DFT results

SrCu2GeS4 (P3_221, No. 154), V_Cu, at the chemical potential limit most favorable to the defect
functional: r²SCAN with HSE06 band edges
E_form at the VBM (q = 0): 0.94 eV
E_form at the VBM (q = -1): 1.02 eV

MgCd2ZnSe4 (I-4, No. 82), V_Cd, 2c site (0, 0.5, 0.25), most favorable growth conditions for this defect
functional: r²SCAN+rVV10 with HSE06 band edges
E_form (EF at midgap): 1.73 eV

Cd2ZnSe2S (Cmc2_1, No. 36), S_Se, at the chemical potential limit most favorable to the defect
functional: r²SCAN+rVV10 with HSE06 band edges
E_form at the VBM (q = 0): 0.04 eV

ScInS3 (Cmc21), (010) surface, ending in S over InS
functional: r²SCAN+rVV10
surface energy σ: 0.15 J/m2